According to DFT (PBEsol), LiSbSe2 (space group R-3m) has a lowest ω_opt(Γ) (< 0 if imaginary) of 61.63 cm^-1.

At the hybrid DFT (HSE06) level, cadmium diphosphide (CdP2) (space group Pna21) (+2.4% biaxial strain parallel to (001), zero out-of-plane strain) shows a lowest ω_opt(Γ) (< 0 if imaginary) of 60.10 cm^-1.

At the DFT (PBEsol) level, HfO2 (space group Pca21) shows a lowest ω_opt(Γ) (< 0 if imaginary) of 120.0 cm^-1, a Tr(κ_L)/3 at 300 K of 11.42 W/mK and an isotopically pure lattice thermal conductivity κ_pure at 300 K, averaged over x, y and z of 11.46 W/mK. As measured, HfO2 (phase not stated) has a thermal conductivity of 1.14 W/(m K) (298 to 698 K).

According to DFT (PBEsol), η-N2Ti3 (space group R-3m) (external pressure of 15 GPa) has a lowest ω_opt(Γ) (< 0 if imaginary) of 142.1 cm^-1.